DFT results

DFT (r2SCAN) gives CaInCl3 (Cmcm) (using the CaInBr3 cell parameters) an average nearest-neighbor distance of 2.836 angstrom and a d_avg (Cl site to first-shell neighbours) of 2.852 angstrom.

hybrid DFT (HSE06) gives Y3CuSnSe7 (P63) (using the La3CuSnSe7 cell parameters) an average nearest-neighbor distance of 2.578 angstrom and a ⟨d_NN⟩ (Y site, 9-fold coordination) of 3.186 angstrom.